DFT results

compound; symmetry; theory; remark; top zone-centre optical mode [cm⁻¹]
AsSAt; P21/m; GGA-PBEsol; without LO-TO splitting; 314